Calculated properties

crystal; system; method; remark; Bader charge of the kicked Si (before the kick) [e]; mean Bader charge of the Si bonded to it (before the kick) [e]
H-terminated Si(111) (one H per surface Si) after addition of 2.6 HCl per nm²; recoil ejection of SiCl3 from the surface, T = 0 K, supercell area 1.15 nm², outward normal recoil of the whole SiCl3 species, with its Si atom 0.82 Å deeper than the topmost atom and 1 Si–Si bond to the surface; DFT (r2SCAN); Bader's method divides the host's own bonds unreliably; 1.85; 0.08